Simulation summary

formula & symmetry & system & method & remark & result \\
\hline
hexagonal La$_{2}$O$_{3}$ & - & Al$_{La}$ center, lowest-energy structure taken separately for each charge & HSE & not checked against measurements & change in defect formation energy at -1.5% volumetric strain under hydrostatic deformation, charge state 0 -43 meV; change in defect formation energy at +1.5% volumetric strain under hydrostatic deformation, charge state 0 20 meV; ΔE$_{form}$ (-2% biaxial strain, (001) plane, q = 0) -514 meV; ΔE$_{form}$ (+2% biaxial strain, (001) plane, q = 0) 338 meV; formation enthalpy change of the defect in charge state 0 with uniaxial loading along [100] to -1% strain, preferred orientation -41 meV; formation enthalpy change of the defect in charge state 0 with uniaxial loading along [100] to +1% strain, preferred orientation 31 meV \\
elementary step CH$_{3}$CH(CH$_{3}$)NCHCNC(CH$_{3}$)CH$_{3}$* + * → CH$_{3}$CH(CH$_{3}$)NCHCNC(CH$_{2}$)CH$_{3}$* + H* on NiSi$_{2}$(111) with Si termination & - & - & rev-vdW-DF2 & - & C-H bond length in the transition state (breaking bond) 1.56 angstrom; ν‡ (magnitude of the imaginary frequency, fixed slab) 921 cm⁻¹; total net Bader charge of the adsorbed species in the TS geometry -1.82 e; zero-point energy correction to the forward activation energy -0.16 eV \\
bare Ru(0001) & - & HfI4 adsorbed on a full inhibitor layer of trimethoxy(propyl)silane (bound by Si(nPr)(OMe)3 → SiC6H15O3* + ½ H2; 1.9 per nm²), less one molecule per cell,, 1.57 nm² cell & r²SCAN+rVV10 & not checked against measurements & non-dissociative adsorption energy (negative if bound) -5.18 eV \\
a-InGaZnO (In:Ga:Zn = 1:3:2) & - & O atom (bonded to 2 Ga and 2 Zn; 2.91 Å from the defect) at an O vacancy (charge 0; the missing O was bonded to 1 Ga and 3 Zn; nearest metals Zn at 1.4 Å, Ga at 1.6 Å, Zn at 2.0 Å, Zn at 2.0 Å and Ga at 3.1 Å) & HSE06 on r²SCAN geometries & such values missed their lab check; a learned potential made the glass; the sign means little, as η is near 1 & ¹⁷O quadrupolar coupling constant C_Q 2.65 MHz \\
gas-phase dissociative electron attachment e⁻ + MoPhCl5 → MoCl5⁻ + Ph & - & - & PBE0-D3(BJ)//ωB97X-D3(BJ) & not checked against measurements & thermochemical threshold at 0 K -3.36 eV \\
a-InGaZnO (In:Ga:Zn = 5:1:3) & - & O atom (bonded to 4 In; 3.72 Å from the defect) at an O vacancy (charge 0; the missing O was bonded to 2 In, 1 Ga and 1 Zn; nearest metals In at 1.6 Å, In at 2.0 Å, Zn at 2.5 Å, Ga at 2.8 Å and Zn at 3.6 Å) & HSE06 on r²SCAN geometries & such values missed their lab check; a learned potential made the glass; the sign means little, as η is near 1 & ¹⁷O quadrupolar coupling constant C_Q -2.54 MHz \\
V5P3 & P63/mcm & - & r²SCAN+rVV10//rev-vdW-DF2 & not checked against measurements & formation energy (from solid V and black phosphorus) -0.88 eV per atom \\
TiN & Fm$\bar{3}$m & shear plane (110), shear direction [1$\bar{1}$0], remaining stresses zero & r²SCAN & - & Ti-N bond length (most elongated bond of this type) under a shear strain of 0% 2.116 angstrom; Ti-N bond length (most elongated bond of this type) under a shear strain of 1.4% 2.131 angstrom; Ti-N bond length (most elongated bond of this type) under a shear strain of 3.5% 2.155 angstrom; Ti-N bond length (most elongated bond of this type) under a shear strain of 7% 2.200 angstrom; Ti-N bond length (most elongated bond of this type) under a shear strain of 10.5% 2.249 angstrom \\